## (101̄0) wurtzite gallium(III) arsenide surface, 13.8 Å slab
DFT-PBE results
remark: doubtful: it includes the strain energy of another functional's geometry
E_surf: 0.48 J m-2
lab value: GaAs (zinc-blende, F-43m): surface energy 0.86 J/m² ((110) face)

## Ti3CrN4 (space group P4/mmm), neutral Cr-on-Ti antisite (site 2 of 2), 32-atom cell, from the pure elements
DFT-r2SCAN results
formation energy E_f: 2.41 eV

## AuSb2 (space group Pa-3), (001) surface, 13.6 Å film
DFT-r2SCAN results
remark: doubtful: it includes the strain energy of another functional's geometry
E_surf: 0.40 J m-2

## spinel MgRh₂O₄
DFT-PBE results
remark: doubtful
average high-frequency dielectric constant: 7.091
long-wavelength refractive index n∞ averaged over polarisation directions: 2.663

## Bi₂InSbTe₆ (space group Pm), two-dimensional structure, number of layers: 2
DFT-HSE06 results
calculated VBM–CBM gap: 0.44 eV

## TiCrCo₄ (space group F4̄3m), neutral titanium antisite on the cobalt site, 24 atoms/cell
DFT-PBE results
electronic DOS in a window of about ±0.4 eV centered on the Fermi energy: 1.415 states/eV per atom
spin polarization P close to the Fermi level: -11.08 %
largest local magnetic moment (spin contribution): 2.589 μB

## (110) CaF2-type AuIn₂ surface, 7.1 Å slab
DFT-PBE results
WF: 4.03 eV

## CuPt-ordered InGaSb₂, magnesium incorporated on the gallium sublattice, 1/7 substitution
DFT-PBEsol results
ΔE_sub: -0.01 eV